A Sn atom occupying an In lattice site in monoclinic Al1 Ga2 In1 Sb4 (Pm) (1/4 substitution) was studied in PBE, where its lattice constant a equals 7.325 Å, its lattice constant b equals 4.481 Å, its lattice constant c equals 7.765 Å, its mean distance from the doped site to its 4 nearest neighbours equals 2.873 Å and its change in volume per atom equals 0.613 %.